r2SCAN meta-GGA gives CoNiSn2 (P-3m1) a density of 8.750 g/cm³, a mean distance to the nearest neighbour of 2.569 Å, a lattice constant a of 3.897 Å, a lattice constant c of 5.124 Å and a mean distance from the Ni site to its 8 nearest neighbours of 2.591 Å.
r2SCAN meta-GGA predicts that Mn2IrGe (P4/mmm) has a density of 11.06 g/cm³, a mean distance to the nearest neighbour of 2.703 Å, a lattice constant a of 3.822 Å, a lattice constant c of 3.851 Å and a mean distance from the Ir site to its 12 nearest neighbours of 2.710 Å.